DFT results

InTi3(110) slab (Fm-3m), 9.3 Å slab | PBEsol+SOC (remark: doubtful: the cells may differ in a second way, such as a distortion that only some of them made, so their differences needn't come from the stated change) | vacuum work function: 3.9 eV
Y4La(0001) slab (R-3m), 14.4 Å slab | DFT-PBEsol | vacuum work function: 3.3 eV
CaTi2Ga4 (I4/mmm), (100) surface, 10.2 Å film | DFT-PBEsol | vacuum work function: 4.5 eV
uranium diarsenide(010) slab (Pnma), 7.6 Å slab | DFT (LDA) | vacuum work function: 4.2 eV
NiCoGe(10-10) slab (P-62m), 22.8 Å slab | DFT-PBEsol (remark: doubtful) | vacuum work function: 5.0 eV
Sc2NbZn (P4/mmm), (110) surface, 6.5 Å film | HSE03 | vacuum work function: 3.5 eV
Sb6S4Se2Te3, neutral antimony on the sulfur site (Sb_{S}) (site 3 of 4) in a sheet, supercell size: 30 atoms | DFT-PBEsol (remark: doubtful) | vacuum work function: 5.0 eV
Rh3V2(110) slab (Immm), 6.5 Å slab | DFT-HSE06 | vacuum work function: 4.9 eV